Simulation summary

amorphous SiO2 surface with an OH density of 4.1 nm⁻², reaction [C8H17O3P]H* + HfCl4 → [C8H17O3P]HfCl3* + HCl at a full inhibitor layer of octylphosphonic acid (bound by OctPO3H2 + OH* → PC8H18O3* + H2O; 4.1 per nm²), cell footprint 1.45 nm²; HSE06-D3(BJ)//r²SCAN+rVV10 (remark: not checked against measurements; a higher saddle may lie on the way; from a constrained structure, not a true saddle; one patch of a glass that a learned potential made; the slab has a lower form; the top may be a constrained point on the way into the layer); ETS relative to the separated reactants -0.03 eV
hydroxylated (-111) surface of monoclinic HfO2 with terminal and bridging OH coverages of 2.3 and 2.3 nm⁻², respectively, reaction O-H* + MoO2Cl2 → O-MoO2Cl* + HCl at a full inhibitor layer of butanethiol (bound by BuSH + OH* → C4H9S* + H2O; 3.8 per nm²), less one molecule per cell,, 1.31 nm² periodic slab, gas held at 10 Pa; transition-state theory on HSE06-D3(BJ)//r²SCAN+rVV10 (remark: not checked against measurements; from a constrained structure, not a true saddle; with estimated vibrations); Arrhenius activation energy of the reaction from the adsorbed state at 400 °C 1.29 eV; log10 k_fwd (k_fwd in s⁻¹, adsorbed reactant) at 400 °C 3.3; log10 of the reactive sticking probability at 400 °C -0.6
W(110) (clean surface), reaction WOCl4 → WOCl3* + Cl* at a full inhibitor layer of (dimethylamino)trimethylsilane (bound by SiMe3(NMe2) → SiC5H14N* + ½ H2; 2.0 per nm²), less one molecule per cell,, cell footprint 1.48 nm²; rev-vdW-DF2//r²SCAN+rVV10 (remark: not checked against measurements); ΔE, separated reactants → adsorbed products -6.09 eV
Ru(0001) (clean surface), reaction Ru(EtCp)2 → C14H17Ru* + H* (by C-H scission; Ru(EtCp)2 = bis(ethylcyclopentadienyl)ruthenium) at a full inhibitor layer of imidazole (bound by imidazole → C3H3N2* + ½ H2; 4.4 per nm²), less one molecule per cell,, cell footprint 1.57 nm²; rev-vdW-DF2//r²SCAN+rVV10 (remark: not checked against measurements); ETS relative to the separated reactants -0.06 eV; activation barrier relative to the adsorbed state 0.74 eV; increase in TS energy caused by the inhibitor, relative to the uninhibited surface, each at its best site 1.78 eV; ΔE, separated reactants → adsorbed products -0.10 eV
bare TiN(100) surface, reaction MoCl5 → MoCl4* + Cl* at a full inhibitor layer of iodoethane (bound by EtI → C2H5* + I*; 1.7 per nm²), less one molecule per cell,, cell footprint 1.78 nm²; rev-vdW-DF2//r²SCAN+rVV10 (remark: not checked against measurements; its electronic state is in doubt; the inhibitors move aside, over an unknown barrier); ΔE, separated reactants → adsorbed products -5.63 eV
amorphous Al2O3 surface with 7.2 F atoms per nm², reaction F* + HfCl4 → Cl* + HfFCl3, 1.11 nm² periodic slab, gas held at 10 Pa; transition-state theory on r²SCAN+rVV10 (remark: this method missed its lab check on sticking probabilities; a higher saddle may lie on the way; a lower path may exist; includes a rearrangement of the surface; one patch of a glass that a learned potential made; other bonds change too; the product can fall back, so it assumes a further step that takes 1 s; the saddle may be that of another motion; the slab has a lower form); log10(net TOF / s⁻¹) at 150 °C, without competing reactions 1.5; log10(net TOF / s⁻¹) at 350 °C, without competing reactions 3.9; log10(net TOF / s⁻¹) at 450 °C, without competing reactions 3.6
Cu(111) (clean surface), reaction Hf(NMe2)4 → C8H23HfN4* + H* (by C-H scission; Hf(NMe2)4 = tetrakis(dimethylamido)hafnium) at a full inhibitor layer of octylphosphonic acid (bound by OctPO3H2 → PC8H18O3* + ½ H2; 5.4 per nm²), less one molecule per cell,, 1.48 nm² periodic slab, gas held at 10 Pa; transition-state theory on r²SCAN+rVV10 (remark: not checked against measurements; from a constrained structure, not a true saddle; the inhibitors move aside, over an unknown barrier; the reference layer relaxed to a lower form; with estimated vibrations); log₁₀ of the Arrhenius prefactor for the surface reaction starting from the adsorbed state, in s⁻¹, at 250 °C 9.9; log10 k_fwd (k_fwd in s⁻¹, adsorbed reactant) at 250 °C -34.1
Si(100)-(2×1):H with one H per dimer atom, reaction NiCp2 → NiC10H10* (in which the surface's Si-Si bond parts; NiCp2 = bis(cyclopentadienyl)nickel), 1.18 nm² periodic slab, gas held at 10 Pa; transition-state theory on optB88-vdW//r²SCAN+rVV10 (remark: r2SCAN+rVV10 missed its lab check on sticking probabilities; a spin crossing wasn't calculated; its electronic state is in doubt; with estimated vibrations); log10 k_fwd (k_fwd in s⁻¹, adsorbed reactant) at 250 °C -3.2